compound & space group & theory & cell volume per atom [Å³/atom] \\
\hline
ScAuC & P6$_{3}$mc, No. 186 & PET-MAD-S 1.6 (machine-learned potential) & 15.1 \\